an isolated pair of neutral Ni and Xe atoms, lowest electronic state found, head-on collision, by centre-of-mass energy / scalar-relativistic Hartree-Fock (remark: not checked against measurements) / r_min at 1 eV 2.771 Å / r_min at 3 eV 2.251 Å / r_min at 10 eV 1.742 Å / r_min at 30 eV 1.410 Å / r_min at 100 eV 1.109 Å / r_min at 300 eV 0.876 Å
an isolated pair of neutral P atoms, lowest electronic state found, head-on collision, by centre-of-mass energy / scalar-relativistic CCSD(T) (remark: not checked against measurements) / r_min at 1 eV 1.491 Å / r_min at 3 eV 1.445 Å / r_min at 10 eV 1.333 Å / r_min at 30 eV 1.158 Å / r_min at 100 eV 0.879 Å / r_min at 300 eV 0.626 Å
isolated neutral Al–Cl diatomic system, lowest-lying state found, central collision (b = 0), energy in the centre-of-mass frame / scalar-relativistic ωB97M-V (remark: not checked against measurements) / r_min at 1 eV 1.543 Å / r_min at 3 eV 1.490 Å / r_min at 10 eV 1.365 Å / r_min at 30 eV 1.173 Å / r_min at 100 eV 0.876 Å / r_min at 300 eV 0.623 Å
isolated neutral Ar–Kr diatomic system, lowest-lying state found, central collision (b = 0), energy in the centre-of-mass frame / scalar-relativistic ωB97M-V (remark: the same calculation in r2SCAN missed its lab check on noble gases' repulsion below 80 eV) / r_min at 1 eV 2.548 Å / r_min at 3 eV 2.229 Å / r_min at 10 eV 1.848 Å / r_min at 30 eV 1.470 Å / r_min at 100 eV 1.085 Å / r_min at 300 eV 0.796 Å
an isolated pair of neutral Ca and Au atoms, lowest electronic state found, head-on collision, by centre-of-mass energy / scalar-relativistic MP2 (remark: not checked against measurements) / r_min at 1 eV 1.935 Å / r_min at 3 eV 1.828 Å / r_min at 10 eV 1.622 Å / r_min at 30 eV 1.380 Å / r_min at 100 eV 1.102 Å
isolated neutral Li–Ta diatomic system, lowest-lying state found, central collision (b = 0), energy in the centre-of-mass frame / scalar-relativistic ωB97M-V (remark: not checked against measurements) / r_min at 300 eV 0.531 Å / r_min at 1000 eV 0.3471 Å / r_min at 3000 eV 0.2182 Å
isolated neutral Mo–Pt diatomic system, lowest-lying state found, central collision (b = 0), energy in the centre-of-mass frame / scalar-relativistic LDA (remark: not checked against measurements; lacks spin-orbit coupling, which matters here) / r_min at 1 eV 1.735 Å / r_min at 3 eV 1.686 Å / r_min at 10 eV 1.569 Å / r_min at 30 eV 1.402 Å / r_min at 100 eV 1.175 Å
an isolated pair of neutral Tc and Cd atoms, lowest electronic state found, head-on collision, by centre-of-mass energy / scalar-relativistic r2SCAN (remark: not checked against measurements) / r_min at 300 eV 0.931 Å / r_min at 1000 eV 0.698 Å / r_min at 3000 eV 0.4982 Å